| formula | space group | system | functional | remark | result |
|---|---|---|---|---|---|
| outward hopping of N atoms at the RuAl(110) surface with Al/Ru termination | - | 1.3 N atoms/nm², from the most stable subsurface site within 2.15 Å of the surface to the most stable surface site | r2SCAN+rVV10 + harmonic transition-state theory on rescaled rev-vdW-DF2 geometries and vibrations | not checked against measurements; the slab may have a lower magnetic state | lg(k/s⁻¹) at 200 °C 9.4; lg(k/s⁻¹) at 300 °C 10.0; lg(k/s⁻¹) at 400 °C 10.4 |
| orthorhombic silicon carbodiimide nitride | Aea2, No. 41 | Ga_{C} | r2SCAN with HSE06 band edges + a polaron self-interaction correction | such peaks were too low in GaN; this method missed its lab check on levels | luminescence band maximum for radiative capture of an electron by the defect with charge 0 2.86 eV |
| otherwise H-covered Si(001)-2×1 with unrebonded SB steps | - | reaction SiCl3* + H* → SiCl2* + HCl(g) (elimination from an adsorbed fragment; the group's Cl leaves with the other site's H) at two neighbouring atoms of a step's edge (Si-SiCl3 and Si-H), 4.73 nm² cell | HSE06-D3(BJ)//r2SCAN+rVV10 | not checked against measurements; the path's product lies well above the lowest | reaction energy ΔEr to the isolated products 2.89 eV; ΔEr to the adsorbed product state, prior to desorption 2.60 eV; energy cost of desorbing the gaseous product from the surface 0.29 eV |
| monoclinic hafnium oxide | - | Nb_{Hf}-Y_{Hf} complex, charge +1, spin 1/2, about C1 symmetry, nucleus: O with 1 Nb at 1.88 Å, 1 Hf at 2.20 Å and 1 Y at 2.23 Å, 2.88 Å from the atom with the most spin | PBEsol on HSE06 geometries | - | ¹⁷O isotropic hyperfine coupling constant -2.58 MHz; anisotropic ¹⁷O hyperfine coupling constant b (A∥ = a + 2b) -4.75 MHz; ¹⁷O quadrupolar coupling constant CQ -0.42 MHz; Voronoi atomic spin population ρ 0.029 electrons |
| (CH₃)₂NNH₂ on NH/Ir(111) at a precoverage of 7.8 NH/nm² | - | periodic surface cell of 1.03 square nanometres | rev-vdW-DF2 | the layer has a lower arrangement that the search missed | carbon–nitrogen bond length in the adsorbate 1.46 angstrom; intra-adsorbate N–N bond length 1.43 angstrom |
| α-quartz SiO₂(0001) with 9.7 geminal silanols per nm², Cl-substituted at 9.7 OH sites per nm² | - | one impact of a neutral 25 eV Ar atom, θ = 0°, impact point 0.1 Å from the uppermost Si atom, impact parameter 1.31 Å to an Cl at +1.5 Å and 0.10 Å to an Si at 0 Å relative to the top, Ts = 0 K | r2SCAN molecular dynamics | one trajectory, not a mean | maximum recoil energy Er,max of Cl slab atoms 7.98 eV |
| amorphous In-Ga-Zn-O (In:Ga:Zn = 3:1:2) | - | In atom (with a share of the trapped electrons; neighbours O at 2.28, 2.30, 2.30 and 2.45 Å; nearest metal Zn at 3.21 Å; 1.8 Å from the defect) at an O vacancy with one H 2.1 Å away (charge -1; as H on metal; the missing O was bonded to 3 In; the metals nearest to the vacant site are In at 1.8 Å, In at 2.1 Å, In at 2.5 Å, In at 3.7 Å and In at 3.7 Å) | LAK ΔSCF on r2SCAN geometries | not checked against measurements; a learned potential made the glass; the structure isn't a minimum in HSE06; it may ionize in a larger cell; metals trap two of the electrons, and in HSE06 such forms are almost never as stable as charge +1; without the cell's charged background, about 0.2 eV higher per unit of positive charge | core-electron binding energy shift ΔCEBE of In 3d from the In mean in the defect-free film -0.74 eV |
| diffusion of B within the plane of the Σ3 (111)/[11̄0] symmetric tilt GB of FCC Cu | - | - | DFT (r2SCAN) | this method missed its lab check | segregation energy referenced to the solute's lowest-energy site in bulk Cu (negative values favor segregation) 0.01 eV |